{"compound": "wurtzite GaN", "space_group": "P63mc", "system": "Sb on Ga's site, charge +1, spin 1/2, about C3v symmetry, nucleus: Sb with 4 N at 2.07 to 2.12 Å, part of the defect, 2.12 Å from the atom with the most spin", "method": "HSE06", "remark": "the isotropic part lacks core polarization", "isotropic ¹²¹Sb hyperfine coupling constant [MHz]": 10026, "axial component (A∥ − A_iso)/2 of the antimony-121 hyperfine tensor [MHz]": -5.13}
{"compound": "beta-silicon nitride", "system": "Sb_N center, charge +1, spin 1/2, on the N site with 3 Si at a mean 1.74 Å, about Cs symmetry, nucleus: Sb with 3 Si at 2.41 to 2.61 Å and 2 N at 2.69 Å, part of the defect and with the most spin", "method": "DD-PBE0 on HSE06 geometries", "remark": "this charge is never the stable one; the isotropic part lacks core polarization", "isotropic ¹²¹Sb hyperfine coupling constant [MHz]": -7.07, "axial component (A∥ − A_iso)/2 of the antimony-121 hyperfine tensor [MHz]": 366}
{"compound": "alpha-quartz silica", "system": "Sb_Si center, charge 0, spin 1/2, about C1 symmetry, nucleus: Sb with 4 O at 1.90 to 1.99 Å, part of the defect and with the most spin", "method": "HSE06", "remark": "the isotropic part lacks core polarization", "isotropic ¹²¹Sb hyperfine coupling constant [MHz]": 9805, "axial component (A∥ − A_iso)/2 of the antimony-121 hyperfine tensor [MHz]": 141}
{"compound": "silicon (Si)", "system": "Sb_Si-Cᵢ complex, charge +2, spin 1/2, about Cs symmetry, nucleus: Sb with 4 Si at 2.57 to 2.68 Å, part of the defect, 3.86 Å from the atom with the most spin", "method": "HSE06", "remark": "the isotropic part lacks core polarization", "isotropic ¹²¹Sb hyperfine coupling constant [MHz]": -17.5, "axial component (A∥ − A_iso)/2 of the antimony-121 hyperfine tensor [MHz]": 0.79}
{"compound": "ordered Hf₀.₅Zr₀.₅O₂", "space_group": "No. 7", "system": "Sb_Hf center, polar orthorhombic phase, Hf and Zr in alternate (001) planes, charge -2, spin 1/2, about C1 symmetry, nucleus: Sb with 5 O at 2.04 to 2.45 Å, part of the defect, 3.32 Å from the atom with the most spin", "method": "r2SCAN on HSE06 geometries", "remark": "this charge is never the stable one; a lower, rearranged state exists; the isotropic part lacks core polarization; in a test radical the isotropic part was over 25% off the all-electron value", "isotropic ¹²¹Sb hyperfine coupling constant [MHz]": 302, "axial component (A∥ − A_iso)/2 of the antimony-121 hyperfine tensor [MHz]": 39.3}